Simulation summary

Q: What does HSE06@PBE give for Sn5MgO6 (Pm, monoclinic)?
A: The calculated band gap is 1.11 eV.

Task: estimate the HSE06@PBE result for Ta2O5 (tantalum(V) oxide) (Pmmn, orthorhombic).
Answer: calculated band gap 4.09 eV
As measured, Ta2O5 (phase not stated) has a band gap of 4.0 eV (approximate).

Task: estimate the RPBE result for a (100)-oriented surface of NiVHfSi2 (I-4m2, tetragonal) (slab thickness = 7.5 Å).
Answer: calculated band gap 0.00 eV

Task: estimate the optB88-vdW result for the (010) surface of TiPdSi2 (Pmc21) (9.5 Å film).
Answer: calculated band gap 0.00 eV